{"formula": "CsMnCu3Au4", "sg": "Cm", "xc": "r²SCAN", "max. atomic moment [Bohr magnetons]": 4.04, "saturation magnetization [T]": 0.00, "magnitude of the spin polarization at the Fermi level [%]": 0.0, "energy change from FM to the most stable non-FM ordering [meV per magnetic atom]": -21}
{"formula": "KSc2InSe4", "sg": "P63/mmc", "xc": "r2SCAN+rVV10", "formation energy per atom [eV/atom]": -1.63}
{"formula": "Bi2I3Cl3", "sg": "F222", "xc": "r2SCAN+rVV10", "density [g/cm³]": 4.96, "cohesive energy per atom [eV/atom]": 2.52}
{"formula": "lithium cobalt phosphate", "sg": "P21", "xc": "r2SCAN+U", "formation energy per atom [eV/atom]": -2.26}
{"formula": "ThGe2O6", "sg": "C2/m", "xc": "r²SCAN", "formation energy per atom [eV/atom]": -2.56}
{"formula": "Y2RhSi2", "sg": "C2/m", "xc": "r²SCAN", "max. atomic moment [Bohr magnetons]": 0.17, "saturation magnetization [T]": 0.07, "magnitude of the spin polarization at the Fermi level [%]": 29, "energy change from FM to the most stable non-FM ordering [meV per magnetic atom]": 12}
{"formula": "(SCl3)(SO3Cl)", "sg": "P-3", "xc": "r2SCAN+D4", "density [g/cm³]": 1.91, "energy relative to the most stable decomposition products [meV atom⁻¹]": 136}
{"formula": "Ba4Nb4O11", "sg": "P4/mmm", "xc": "r²SCAN", "magnetization M [μB per atom]": 0.12}
{"formula": "Cs2Eu2OTe2", "sg": "I4/mmm", "xc": "r2SCAN+rVV10", "remark": "the magnetic order is undecided", "magnetization M [μB per atom]": 2.00}
{"formula": "magnesium indium telluride", "sg": "R-3m", "xc": "r2SCAN with spin-orbit coupling", "energy gap from the r2SCAN meta-GGA with spin-orbit interaction [eV]": 0.45}
{"formula": "Y2Cu2In", "sg": "P4/mbm", "xc": "r²SCAN", "bulk modulus K [GPa]": 77}
{"formula": "NaInS", "sg": "P4/nmm", "xc": "r²SCAN", "magnetization M [μB per atom]": 0.00}